{"compound": "GeS2 in non-crystalline form", "system": "one H2O molecule", "method": "rev-vdW-DF2 on r2SCAN+rVV10 geometries", "remark": "not checked against measurements; a learned potential made the glass; in some cells a lower path may be missing, or what the saddle joins is unconfirmed, or the barrier is only a lower bound for its path, or one of the path's saddles is unconfirmed, so the barrier may be too low, or the top is approximate, as no saddle converged", "barrier to permeation (highest point of the easiest path through the glass, relative to the free gas, median over 5 cells) [eV]": -0.01, "barrier to diffusion (highest point of the easiest path through the glass, relative to the lowest site, median over 5 cells) [eV]": 0.50}
{"compound": "GeSe2 in non-crystalline form", "system": "one NH3 molecule, one amorphous cell, at the diffusion path's bottleneck, nearest atom 2 Å from its center in the gas-free matrix, minimum penetrant–matrix distance H–Se 2.40 Å", "method": "r2SCAN on r2SCAN+rVV10 geometries", "remark": "not checked against measurements; a learned potential made the glass; a lower path may be missing; the top is approximate, as no saddle converged", "barrier to permeation (highest point of the easiest path through the glass, relative to the free gas) [eV]": 0.53}
{"compound": "TiSi2O6 in non-crystalline form", "system": "one Ne atom, at one cell's bottleneck, in a ring of 3 Ti, 3 Si and 6 O atoms, centred 2.17 Å from the nearest atom of the undisturbed glass, closest contact Ne to O 2.45 Å", "method": "PBE0-D3(BJ) on r2SCAN+rVV10 geometries", "remark": "not checked against measurements; a learned potential made the glass", "barrier to permeation (highest point of the easiest path through the glass, relative to the free gas) [eV]": 0.59, "barrier to diffusion (highest point of the easiest path through the glass, relative to the lowest site) [eV]": 0.69}
{"compound": "Ga2O3 in non-crystalline form", "system": "one Ar atom, at one cell's bottleneck, in a ring of 5 Ga and 5 O atoms, centred 1.67 Å from the nearest atom of the undisturbed glass, closest contact Ar to O 2.36 Å", "method": "PBE0-D3(BJ) on r2SCAN+rVV10 geometries", "remark": "not checked against measurements; a learned potential made the glass; bonds of the glass change; a lower path may be missing; the top is approximate, as no saddle converged", "barrier to permeation (highest point of the easiest path through the glass, relative to the free gas) [eV]": 4.71, "barrier to diffusion (highest point of the easiest path through the glass, relative to the lowest site) [eV]": 4.40}
{"compound": "As2Se3 in non-crystalline form", "system": "one CO molecule, one amorphous cell, at the diffusion path's bottleneck, nearest atom 1.31 Å from its center in the gas-free matrix, minimum penetrant–matrix distance O–As 2.96 Å", "method": "r2SCAN on r2SCAN+rVV10 geometries", "remark": "not checked against measurements; a learned potential made the glass; a lower path may be missing", "barrier to permeation (highest point of the easiest path through the glass, relative to the free gas) [eV]": 1.10, "barrier to diffusion (highest point of the easiest path through the glass, relative to the lowest site) [eV]": 0.95}
{"compound": "amorphous SiOₓ with x = 1.75 (modelled as Si40O70)", "system": "one NH3 molecule, at one cell's bottleneck, in a ring of 8 Si and 7 O atoms, centred 2.39 Å from the nearest atom of the undisturbed glass, closest contact H to O 1.98 Å", "method": "rev-vdW-DF2 on r2SCAN+rVV10 geometries", "remark": "not checked against measurements; the glass is a bond-switching model", "barrier to permeation (highest point of the easiest path through the glass, relative to the free gas) [eV]": 0.37, "barrier to diffusion (highest point of the easiest path through the glass, relative to the lowest site) [eV]": 0.94}
{"compound": "GeO2 in non-crystalline form", "system": "one NH3 molecule, one amorphous cell, at the diffusion path's bottleneck, nearest atom 2.81 Å from its center in the gas-free matrix, minimum penetrant–matrix distance H–O 2.24 Å", "method": "PBE0-D3(BJ) on r2SCAN+rVV10 geometries", "remark": "not checked against measurements; a learned potential made the glass; one of the path's saddles is unconfirmed, so the barrier may be too low; a lower path may be missing", "barrier to permeation (highest point of the easiest path through the glass, relative to the free gas) [eV]": -0.26, "barrier to diffusion (highest point of the easiest path through the glass, relative to the lowest site) [eV]": 1.10}
{"compound": "amorphous SiC:H dielectric whose H atomic fraction is 42% (represented by Si40C44H60)", "system": "one CO molecule, at one cell's bottleneck, in a ring of 9 Si and 9 C atoms, centred 1.61 Å from the nearest atom of the undisturbed glass, closest contact C to H 1.85 Å", "method": "PBE0-D3(BJ) on r2SCAN+rVV10 geometries", "remark": "not checked against measurements; the glass is a bond-switching model; for the intact gas, which may also react with the glass", "barrier to permeation (highest point of the easiest path through the glass, relative to the free gas) [eV]": 1.65, "barrier to diffusion (highest point of the easiest path through the glass, relative to the lowest site) [eV]": 2.02}